| Compound | Space group | Case | Method | Remark | Result |
|---|---|---|---|---|---|
| (001)-oriented alpha-PbCl2-type manganese(II) fluoride surface | - | 10.3 Å thick layer | HSEsol | not the ground state | electron affinity 3.24 eV |
| (100)-oriented Co2Pt2Cu3 surface | C2/m | 10.2 Å thick layer | DFT-PBEsol | - | total magnetic moment per atom 0.58 Bohr magnetons per atom |
| Y3Fe7Co2 | C2/m | Pt substitutional on Co (PtCo), 1 of 6 replaced | DFT-r2SCAN | - | DOS near EF (about ±0.4 eV) 0.717 states/eV per atom; degree of spin polarisation around EF -55.14 %; total spin moment ms of the cell 53.86 μB; maximum atom-resolved spin moment 2.767 μB |
| AgAl5 | P-3m1 | Si substituting for Al (site 1 of 3), 1 in 20 | TM | - | DOS near EF (about ±0.4 eV) 0.385 states/eV per atom |
| Ca2NiN2 | I4/mmm | As substitutional on N (AsN), 1 of 12 replaced | WC | - | total spin moment ms of the cell 0.004 μB; maximum atom-resolved spin moment 0.979 μB |
| Y2PTe | R3m | - | DFT-HSE06 | - | stiffness matrix element C33 152.5 GPa; stiffness matrix element C44 58.63 GPa; Poisson's ratio from the Hill-averaged bulk and shear moduli 0.229 |
| (001)-oriented Y2PtSi surface | P2_1/m | 7.3 Å thick layer | HSEsol+SOC | doubtful | DOS near EF (about ±0.2 eV) 0.201 states/eV per atom |
| Au3In5Sn | - | slab cut parallel to the (010) plane, approx. thickness: 14 Å, orientation: {110} (parent cubic basis) | DFT-r2SCAN | - | workfunction 4.25 eV |
| PdAuAg | C2 | (100) surface, 4.6 Å film | DFT-HSE06 | - | calculated energy gap 0.00 eV |
| MnPd2Ga | I4/mmm | - | DFT-r2SCAN | - | volume per atom 14.5 A^3/atom |
| Ca9In4 | I4/m | - | DFT-PBEsol | - | DOS near EF (about ±0.4 eV) 0.838 states/eV per atom; arithmetic mean of the Voigt and Reuss shear moduli 11.77 GPa; Young's modulus (Voigt–Reuss–Hill average) 31.12 GPa; stiffness matrix element C11 39.03 GPa; stiffness matrix element C12 25.65 GPa; stiffness matrix element C13 18.98 GPa |
| hexagonal YGaO3 | P6_3cm | Rh substitutional on Ga (RhGa), 1 of 6 replaced | r2SCAN+rVV10 | - | total spin moment ms of the cell 2 μB; maximum atom-resolved spin moment 1.141 μB |